Calculated properties

- MoWP₂O₁₀ (P4mm, #99): GGA-PBE (remark: doubtful: it includes the strain energy of another functional's geometry) excess enthalpy over a mechanical mixture of P4/n MoPO₅ and P4/n WPO₅ 6.839 meV atom⁻¹